When a Si atom (bonded to 4 Si at 2.31 to 2.54 Å; 2.5 Å from the defect's centre; 1.6 Å into the Si from the interface) at interstitial H (charge -1; 0.6 Å into the amorphous SiO2 from the interface) in a stack of SiO2 layer on the (111) surface of silicon is calculated with PBEsol ΔSCF on HSE06 geometries (remark: atoms' shifts narrowly missed their lab check; one small model of the interface; the frozen core made Si's shifts 12% too large in test molecules), the Si 2p BE shift vs. the same atom without the defect is -1.10 eV, the initial-state Si 2p binding energy shift relative to the same atom in the defect-free structure is -1.03 eV and the screening part of the defect-induced Si 2p core-level shift (same atom, with vs. without the defect) is -0.07 eV.